Calculated properties

According to GGA-PBEsol, Sc3CoAg2 in P4/mmm (+1.5% biaxial strain in the (001) plane) has a direction-averaged in-plane stress σip (positive for tension) of 1.547 GPa. At the GGA-PBEsol level, PtNi3Ta8 in Ibam shows a V/N of 15.7 Å3/atom.